Computed values

Compound, Symmetry, System, Method, Remark, Result
platinum niobium sulfide PtNb₂S₆, "C2/m, No. 12", at 4.5 GPa, r²SCAN+D3(BJ), -, calculated energy gap 0.00 eV
Lu-In-Sn compound LuInSn₂, "P4/nmm, No. 129", -, hybrid DFT (HSE06), doubtful: it includes the strain energy of another functional's geometry, enthalpy of formation -0.35 eV/atom
InGa3P4, P3m1, -, GAM, -, conduction-band effective mass 0.21 m0
zirconium palladium indium phosphide Zr₂Pd₂InP, "I4̄2d, No. 122", -, DFT (LDA), -, calculated energy gap 0.51 eV
Pb₄SbAsBr₂, "I4̄m2, No. 119", under biaxial strain of +1.5% in the (001) plane, DFT (r2SCAN), -, volume 33.6 Å³/atom
Ru-Ti-Al compound RuTi₃Al₄, "P4/mmm, No. 123", -, DFT (PBEsol), -, compression modulus 139 GPa
titanium platinum selenide TiPt₂Se₆, "C2/m, No. 12", -, mTASK, -, calculated energy gap 0.65 eV
Y₂SiCrO₈, "I4̄, No. 82", at 4 GPa, DFT (r2SCAN), -, volume 11.1 Å³/atom
Pt-Al compound Pt₂Al₃, "P3̄m1, No. 164", uniaxial strain ∥ [0001]: +1.2%, DFT (r2SCAN), -, lowest zone-centre optic mode frequency (negative when imaginary) 111.6 cm^-1
PbTe, P63/mmc, -2% uniaxial strain along [0001], hybrid DFT (HSE06), -, mean transverse normal strain 0.798 %
Ti3WCN2, Imm2, -, DFT (r2SCAN), -, reflectance at 589 nm 53.11 %; n(589 nm) 2.966; optical constant k at λ = 589 nm 3.094; n(193 nm) 1.838; optical constant k at λ = 193 nm 1.980
BiAsSb₂S₃Te₃, "Pm, No. 6", lattice fixed to that of ScBiSb₂S₃Te₃, MN12-SX, -, "calculated direct gap Eg,dir 0.354 eV; median optical excitation energy 2.607 eV"
Na₂FeGeS₄, "C2, No. 5", ↑↑↓ spin order, hybrid DFT (HSE06), -, calculated energy gap 2.60 eV
Ti-Pd-Ni-Al compound TiPdNiAl, "P6̄m2, No. 187", under biaxial strain of -2% in the (101̄0) plane, DFT (PBEsol), -, calculated energy gap 0.00 eV
C₁₂H₁₆CdN₂S₈, "C2/m, No. 12", under biaxial strain of +1.6% in the (010) plane, r²SCAN+D3(BJ), -, E(ε) − E(0) 0.550 meV atom⁻¹; ⟨σ∥⟩ (tension positive) 0.415 GPa
InAl4NAs4, R3m, -, DFT (PBEsol), -, volume 21.2 Å³/atom
urea phase IV (CH₄N₂O), -, at 2 GPa, TASK, doubtful, conduction-band effective mass 2.31 m0
ordered ZnSiP₁.₅Sb₀.₅, "C2, No. 5", -, SevenNet-0 (machine-learned potential), without LO-TO splitting, top zone-centre optical mode 393 cm^-1
TiWS₃Se, "P3m1, No. 156", -, r²SCAN+D3(BJ), -, volume 19.1 Å³/atom
B19 MoRh, "Pmma, No. 51", under biaxial strain of +1% in the (100) plane, SevenNet-0 (machine-learned potential), -, volume 15.0 Å³/atom
rhombohedral LaAlO₃, "R3̄c, No. 167", "[0001], [112̄0] shear strain component = +4.5%", DFT (r2SCAN), -, directional harmonic mean hole mass ⟨1/mh*⟩⁻¹ 1.438 m0; median optical excitation energy 9.652 eV; E(ε) − E(0) 7.222 meV atom⁻¹; shear stress τ 5.056 GPa
ordered BaIn₂.₅Al₁.₅, "P4̄m2, No. 115", -, DFT (r2SCAN), -, volume 27.5 Å³/atom
SrAlB₂O₆, "R3̄, No. 148", at 2 GPa, DFT (r2SCAN), -, a-axis lattice constant 4.872 angstrom; c-axis lattice parameter 15.52 angstrom; ρ_calc 3.626 g/cm³; mean nearest-neighbour (NN) spacing 1.538 angstrom; shortest Sr–neighbor distance in the first coordination shell 2.626 angstrom; longest Sr bond length in the first coordination shell 2.626 angstrom
lutetium carbide Lu₃C₂, "P3̄m1, No. 164", -, DFT (PBEsol), -, volume 18.2 Å³/atom